First-principles data

formula & space group & method & remark & highest-frequency Γ mode without LO–TO splitting [cm-1] \\
\hline
Ba$_{2}$GaSn intermetallic & Amm2 & DFT-PBEsol & without LO-TO splitting & 154 \\